First-principles data

| Compound | Space group | Case | Functional | Remark | Result |
|---|---|---|---|---|---|
| ZnZr3Ti2 | P4/mmm | - | DFT-PBEsol | - | density of states within about 0.2 eV of the Fermi level 1.303 states/eV per atom; shear modulus (Hill average) 32.31 GPa; Young's modulus (Hill average) 87.80 GPa; elastic constant C11 143.5 GPa; elastic constant C12 64.20 GPa; elastic constant C13 98.71 GPa |
| cubic BeO$_2$ | #205 | -1% biaxial strain in the (001) plane | DFT-r2SCAN | - | lowest optical phonon at the zone centre (negative if imaginary) 327.6 cm⁻¹; mean electronic relative permittivity 3.523; long-wavelength refractive index (mean over directions) 1.877 |
| tetragonal Sc$_2$PdAu | #123 | - | rMS-RPBEl | - | volume 19 Å³/atom |
| rhombohedral In$_4$PAsSb$_2$ | #160 | - | DFT-PBEsol | - | formation energy -0.1 eV/atom |
| orthorhombic CuPS | #31 | - | DFT-r2SCAN | - | lowest optical phonon at the zone centre (negative if imaginary) 101.2 cm⁻¹ |
| tetragonal MgAg$_2$SnSe$_4$ | #82 | - | DFT-PBEsol | - | lowest optical phonon at the zone centre (negative if imaginary) 22.30 cm⁻¹; mean lattice thermal conductivity at 300 K 0.816 W/(m K); lattice thermal conductivity along the c axis at 300 K 0.789 W/(m K); mean lattice thermal conductivity at 300 K with a single isotope of each element 0.818 W/(m K) |
| monoclinic CaMg$_3$H$_4$As$_4$ | #3 | - | DFT-PBEsol | - | volume 18 Å³/atom |
| MgCuO2 | Cmme | +3% uniaxial strain along [010], other dimensions held | DFT-r2SCAN | without LO-TO splitting | highest zone-center phonon frequency 523 cm-1 |